triclinic C10H12S4 in P-1 | r2SCAN+rVV10 | Pugh ratio (K/G) 1.96 | longitudinal speed of sound 3.72 km s⁻¹ | transverse elastic wave velocity vt 2.05 km s⁻¹ | mean sound velocity vm 2.28 km s⁻¹ | Debye temperature TD 310 K | amorphous limit of the lattice thermal conductivity 0.91 W m-1 K-1
tetragonal LaFeBN in P4/nmm | r2SCAN | density of states at the Fermi level 0.29 per eV per atom
monoclinic Tl3Ba2UTe6 in C2/m | r2SCAN+rVV10 | electron DOS effective mass 8.1 m_0 | effective density of states at the conduction band edge at 300 K 5.8e+20 cm⁻³ | separation between the lowest conduction band and the next one of the same spin 0.01 eV | hole effective mass mh* 1.1 m_0 | mh* (DOS) 1.5 m_0 | effective DOS Nv (T = 300 K) 4.6e+19 cm⁻³
tetragonal Ti5VAu2 in P-4m2 | r2SCAN | plasma energy ħω_p 1.92 eV | r.m.s. Fermi speed 1.88 ×10⁵ m/s | ρ0 × λ 26.6 ×10⁻¹⁶ Ω m² | minimum plasma frequency 1.63 eV | largest principal value of ωp 2.05 eV | best-axis ρλ 23.6 ×10⁻¹⁶ Ω m²
monoclinic Co3O2F4 in P2_1/c | HSE06 | size of the largest magnetic moment inside any cobalt atomic sphere 2.89 μB | size of the largest magnetic moment inside any oxygen atomic sphere 0.21 μB
ZrMnGe2 in P4/nmm | r2SCAN | free-carrier plasma energy without interband screening 2.36 eV | minimum principal-axis bare plasma energy ħω_p,min 2.17 eV | first (lowest) plasmon energy 17.56 eV | opaque-surface solar absorptance α_sol 43 % | visible transmittance T_vis at a film thickness of 10 nm 22 % | hyperbolic window width 0.00 eV
orthorhombic Ce2Sn5 in Cmmm | r2SCAN | average Bader volume per Ce atom 22.5 Å^3 | average Bader volume per Sn atom 29.2 Å^3
orthorhombic Zr4PtN2 in Cmcm | r2SCAN | density of states at the Fermi level 0.48 per eV per atom
monoclinic La4GeSb2Se in P2/m | HSE06 | calculated bandgap energy 0.00 eV
CaYPd6 in P4/mmm | r2SCAN | distance between nearest palladium atoms 2.88 angstrom | nearest-neighbour bond length d(Y–Pd) 2.88 angstrom | nearest-neighbour bond length d(Ca–Pd) 2.90 angstrom
Ca3ScSe4 in P4/mmm | r2SCAN | free-carrier plasma energy without interband screening 2.50 eV | minimum principal-axis bare plasma energy ħω_p,min 1.42 eV | first (lowest) plasmon energy 1.20 eV | interband transition threshold 0.86 eV | photon-energy span of the clear window above the plasmon 2.04 eV | opaque-surface solar absorptance α_sol 76 %
Zr4Nb2C3Sb3 in C2/c | r2SCAN | average Bader volume per Zr atom 13.5 Å^3 | average Bader volume per Nb atom 14.3 Å^3 | average Bader volume per C atom 14.3 Å^3 | average Bader volume per Sb atom 27.4 Å^3
cubic ZrTaCr4 in F-43m | r2SCAN | interband imaginary permittivity ε″ at 3 eV 21 | interband imaginary permittivity ε″ at 5 eV 9.2
triclinic Li2FeIn(P2O7)2 in P1 | HSE06 | calculated bandgap energy 4.25 eV
orthorhombic Sr2NiAs3 in Fmmm | r2SCAN | perceptual lightness L* 72 | colour parameter a* -4 | b* -2 | chroma C* 5
rhombohedral Tl2CdSnO6 in R3 | r2SCAN | energy above the convex hull 22 meV per atom | crystal binding energy relative to isolated atoms 3.75 eV atom⁻¹ | crystallographic density Dx 8.99 g/cc | formation enthalpy with spin-orbit coupling -1.172 eV atom⁻¹
triclinic C16H28Cl6MnN4 in P-1 | r2SCAN+rVV10 | volume per atom 10.1 A^3/atom
Cs5(AsO4)F2 in Amm2 | r2SCAN+rVV10 | nearest-neighbour bond length d(As–O) 1.70 angstrom | nearest-neighbour bond length d(Cs–F) 2.89 angstrom | nearest-neighbour bond length d(Cs–O) 2.92 angstrom
hexagonal La2ScZn3 in P6_3/mmc | r2SCAN | La 5d orbital occupancy per atom 2.8 | occupied La 5d band centre relative to EF -1.43 eV | La 4f orbital occupancy per atom 0.2 | occupied La 4f band centre relative to EF -0.88 eV | Sc 3d orbital occupancy per atom 1.9 | occupied Sc 3d band centre relative to EF -1.06 eV
orthorhombic Sr2InAlSe5 in Cmc2_1 | r2SCAN+rVV10 | formation enthalpy -1.55 eV atom⁻¹
triclinic C16H11MnMoO9S2 in P-1 | r2SCAN+rVV10 | volume per atom 11.8 A^3/atom
SrMg4Ag in Pmma | r2SCAN | nearest-neighbour bond length d(Mg–Ag) 2.71 angstrom | nearest-neighbour bond length d(Sr–Ag) 3.21 angstrom
monoclinic NaCaMnBr5 in C2/c | HSE06 | calculated minimum vertical gap between the valence and conduction bands 4.97 eV
tetragonal CaNb2Ir2 in I4/mmm | r2SCAN | N(EF) including spin-orbit coupling 0.54 per eV per atom | cohesive energy with SOC 6.07 eV atom⁻¹
Rb3Li2PbCl9 in P-3m1 | r2SCAN+rVV10 | energy offset between the first and second valence bands 0.03 eV
hexagonal Ta2Co3P in P6_3/mmc | r2SCAN | magnetic moment 0.13 μ_B/atom
monoclinic Sr2MnTaO6 in C2/m | HSE06 | size of the largest magnetic moment inside any manganese atomic sphere 3.31 μB
triclinic C19H15BrO3 in P-1 | r2SCAN+rVV10 | Br 4p orbital occupancy per atom 5.0 | Br 4p-band center vs. VBM (occupied states) -2.14 eV
tetragonal LiMnSb in P4/nmm | r2SCAN | incompressibility 38 GPa
monoclinic C14H14Br2NbO4 in C2/c | r2SCAN+rVV10 | average electron effective mass 24.00 m_0
orthorhombic Zr2AlSe in Cmcm | r2SCAN | average interband contribution to Im(ε) in the 800–2500 nm range 21
rhombohedral samarium oxyfluoride | r2SCAN | average Bader charge of Sm 2.26 e | average Bader charge of O -1.41 e | average Bader charge of F -0.85 e